First-principles data

r2SCAN+D4 run on AuMgCsSe2 (Cmme) finished: mean electronic relative permittivity = 4.658, long-wavelength refractive index (mean over directions) = 2.158
r2SCAN meta-GGA run on MgZn5S4Te2 (Cm) finished: lowest optical phonon at the zone centre (negative if imaginary) = 46.12 cm⁻¹